| Formula | Space group | System | Functional | Remark | Highest zone-center phonon frequency [cm⁻¹] |
|---|---|---|---|---|---|
| marcasite-type RuAs2 | Pnnm | at 2 GPa | GGA-PBEsol | without LO-TO splitting | 311 |